Calculations on a self-supporting film (orientation (110), thickness 5.05 nm) of cubic RhAl (rhodium aluminide) (space group No. 221) (24 atomic layers, 300 K, current along [001]) with RPBE on rescaled r²SCAN geometries (remark: not checked against measurements) yield a G_ball/W (ΔEF = -0.2 eV) of 27.2 G₀/nm, a G_ball/W (ΔEF = -0.1 eV) of 29.2 G₀/nm, a G_ball/W (ΔEF = +0.1 eV) of 34.9 G₀/nm and a G_ball/W (ΔEF = +0.2 eV) of 42.5 G₀/nm.
Calculations on a self-supporting film (orientation (110), thickness 1.09 nm) of tetragonal Al3Ru2 (space group No. 139) (5 atomic layers, 300 K, current along [1-10]) with r2SCAN (remark: not checked against measurements) yield a ballistic conductance per unit width of 6.88 G₀/nm, a ballistic electrical conductance divided by cross-section area of 0.490 ×10¹⁵ S/m², a ratio of ballistic conductance per cross-sectional area to that of the bulk of 0.954 and a conductivity relative to bulk at the same constant relaxation time of 0.671.
Calculations on a free-standing 3.06 nm thick (11-20) film of WC (space group P-6m2) (21 atomic layers, 300 K, current along [1-100]) with r2SCAN (remark: not checked against measurements; magnetic here, unlike the bulk, perhaps spuriously; functionals differ widely on its moments) yield a ballistic conductance per unit width of 10.2 G₀/nm, a ballistic electrical conductance divided by cross-section area of 0.258 ×10¹⁵ S/m², a ratio of ballistic conductance per cross-sectional area to that of the bulk of 0.977, a conductivity relative to bulk at the same constant relaxation time of 0.804 and a percentage of ballistic conductance carried by majority-spin electrons of 54 %.
With PBEsol on rescaled r²SCAN geometries, we obtain for a self-supporting film (orientation (110), thickness 1.06 nm) of cubic AuAl2 (purple plague) (space group No. 225) (5 atomic layers, 300 K, current along [1-10]) (remark: not checked against measurements) a ballistic conductance per unit width of 9.47 G₀/nm, a ballistic electrical conductance divided by cross-section area of 0.692 ×10¹⁵ S/m², a ratio of ballistic conductance per cross-sectional area to that of the bulk of 0.965 and a conductivity relative to bulk at the same constant relaxation time of 0.751.
Calculations on a self-supporting film (orientation (001), thickness 2.88 nm) of tetragonal HfAl3 (space group No. 139) (D022 structure, 13 atomic layers, both faces Al-terminated, 300 K, current along [010]) with r2SCAN (remark: not checked against measurements) yield a G_ball/W (ΔEF = -0.2 eV) of 15.8 G₀/nm, a G_ball/W (ΔEF = -0.1 eV) of 15.4 G₀/nm, a G_ball/W (ΔEF = +0.1 eV) of 15.6 G₀/nm and a G_ball/W (ΔEF = +0.2 eV) of 15.8 G₀/nm.
Calculations on a free-standing 3.02 nm thick (111) film of ScAl (space group Pm-3m) (31 atomic layers, both faces Al-terminated, 300 K, current along [1-21]) with PBEsol on rescaled r²SCAN geometries (remark: not checked against measurements) yield a G_ball/W (ΔEF = -0.2 eV) of 10.5 G₀/nm, a G_ball/W (ΔEF = -0.1 eV) of 9.76 G₀/nm, a G_ball/W (ΔEF = +0.1 eV) of 10.7 G₀/nm and a G_ball/W (ΔEF = +0.2 eV) of 11.1 G₀/nm.
With RPBE on rescaled r²SCAN geometries, we obtain for a self-supporting film (orientation (0001), thickness 1 nm) of trigonal Al3Cu2 (space group No. 164) (10 atomic layers, both faces Al-terminated and cut 0.95 Å above the next Cu layer, 300 K, current along [11-20]) (remark: not checked against measurements) a G_ball/W (ΔEF = -0.2 eV) of 9.08 G₀/nm, a G_ball/W (ΔEF = -0.1 eV) of 9.25 G₀/nm, a G_ball/W (ΔEF = +0.1 eV) of 9.53 G₀/nm and a G_ball/W (ΔEF = +0.2 eV) of 8.25 G₀/nm.
With RPBE on rescaled r²SCAN geometries, we obtain for a free-standing 0.62 nm thick (010) film of TiSi2 (space group Fddd) (with a the shortest axis and c the longest, 9 atomic layers, both faces Si-terminated and cut 0.72 Å above the next Ti layer, with 4.9 F atoms/nm² adsorbed in an ordered layer on the top face, 300 K, current along [100]) (remark: not checked against measurements) a ballistic conductance per unit width of 2.21 G₀/nm, a ballistic electrical conductance divided by cross-section area of 0.275 ×10¹⁵ S/m², a ratio of ballistic conductance per cross-sectional area to that of the bulk of 0.415, a conductivity relative to bulk at the same constant relaxation time of 0.183 and a ballistic conductance relative to the clean film along the same crystal direction of 0.555.
Calculations on a self-supporting film (orientation (101), thickness 1.32 nm) of tetragonal Pt2Si (diplatinum silicide) (space group No. 139) (12 atomic layers, both faces Pt-terminated and cut 0.82 Å above the next Si layer, 300 K, current along [010]) with RPBE on rescaled r²SCAN geometries (remark: not checked against measurements) yield a G_ball/W (ΔEF = -0.2 eV) of 6.74 G₀/nm, a G_ball/W (ΔEF = -0.1 eV) of 6.39 G₀/nm, a G_ball/W (ΔEF = +0.1 eV) of 7.97 G₀/nm and a G_ball/W (ΔEF = +0.2 eV) of 8.38 G₀/nm.
Calculations on a self-supporting film (orientation (001), thickness 1.19 nm) of tetragonal Mo2N (dimolybdenum nitride) (space group No. 141) (18 atomic layers, 300 K, current along the less conductive in-plane <100> axis) with r2SCAN (remark: not checked against measurements) yield a G_ball/W (ΔEF = -0.2 eV) of 9.01 G₀/nm, a G_ball/W (ΔEF = -0.1 eV) of 7.78 G₀/nm, a G_ball/W (ΔEF = +0.1 eV) of 5.90 G₀/nm and a G_ball/W (ΔEF = +0.2 eV) of 6.64 G₀/nm.
Calculations on a self-supporting film (orientation (100), thickness 1.76 nm) of cubic TaN (tantalum nitride) (space group No. 225) (8 atomic layers, 300 K, current along [001]) with RPBE on rescaled r²SCAN geometries (remark: not checked against measurements) yield a G_ball/W (ΔEF = -0.2 eV) of 21.5 G₀/nm, a G_ball/W (ΔEF = -0.1 eV) of 22.0 G₀/nm, a G_ball/W (ΔEF = +0.1 eV) of 22.4 G₀/nm and a G_ball/W (ΔEF = +0.2 eV) of 22.1 G₀/nm.
Calculations on a self-supporting film (orientation (110), thickness 1.91 nm) of cubic AlOs (space group No. 221) (9 atomic layers, 300 K, current along [001]) with PBEsol + non-self-consistent spin-orbit coupling on rescaled r²SCAN geometries (remark: not checked against measurements) yield a ballistic conductance per unit width of 25.0 G₀/nm, a ballistic electrical conductance divided by cross-section area of 1.02 ×10¹⁵ S/m², a ratio of ballistic conductance per cross-sectional area to that of the bulk of 0.840 and a conductivity relative to bulk at the same constant relaxation time of 0.627.
With RPBE on rescaled PBEsol geometries, we obtain for a free-standing 2.94 nm thick (100) film of Co (space group Fm-3m) (17 atomic layers, 300 K, current along [011]) (remark: not checked against measurements; a lower magnetic state may have been missed) a ballistic conductance per unit width of 54.0 G₀/nm, a ballistic electrical conductance divided by cross-section area of 1.39 ×10¹⁵ S/m², a ratio of ballistic conductance per cross-sectional area to that of the bulk of 0.869, a conductivity relative to bulk at the same constant relaxation time of 0.865 and a percentage of ballistic conductance carried by majority-spin electrons of 37 %.
With r2SCAN, we obtain for a free-standing 0.21 nm thick (110) film of PtAl2 (space group Fm-3m) (1 atomic layer, 300 K, current along [1-10]) (remark: not checked against measurements) a ballistic conductance per unit width of 3.42 G₀/nm, a ballistic electrical conductance divided by cross-section area of 1.27 ×10¹⁵ S/m², a ratio of ballistic conductance per cross-sectional area to that of the bulk of 1.43 and a conductivity relative to bulk at the same constant relaxation time of 1.37.
With r2SCAN, we obtain for a self-supporting film (orientation (110), thickness 1.13 nm) of tetragonal MoSi2 (molybdenum disilicide) (space group No. 139) (5 atomic layers, with 5.6 Cl atoms/nm² adsorbed in an ordered layer on the top face, 300 K, current along [1-1-1]) (remark: not checked against measurements) a G_ball/W (ΔEF = -0.2 eV) of 5.68 G₀/nm, a G_ball/W (ΔEF = -0.1 eV) of 4.92 G₀/nm, a G_ball/W (ΔEF = +0.1 eV) of 5.42 G₀/nm and a G_ball/W (ΔEF = +0.2 eV) of 4.96 G₀/nm.
Calculations on a self-supporting film (orientation (101), thickness 1.12 nm) of tetragonal CuAl2 (copper dialuminide) (space group No. 140) (18 atomic layers, both faces Al-terminated and cut 0.34 Å above the next Cu layer, with 4.3 Cl atoms/nm² adsorbed in an ordered layer on the top face, 300 K, current along [1-1-1]) with PBEsol on rescaled r²SCAN geometries (remark: not checked against measurements) yield a G_ball/W (ΔEF = -0.2 eV) of 8.04 G₀/nm, a G_ball/W (ΔEF = -0.1 eV) of 7.24 G₀/nm, a G_ball/W (ΔEF = +0.1 eV) of 6.48 G₀/nm and a G_ball/W (ΔEF = +0.2 eV) of 6.51 G₀/nm.